Simulation summary

r2SCAN+U gives lithium iron aluminum fluoride (LiFeAlF₆) in C2 a mean atomic volume of 10.3 Å3/atom. r2SCAN+rVV10 predicts that KNbV2O8 in Pnma has a shear modulus of 27 GPa and a modulus of elasticity in tension of 73 GPa.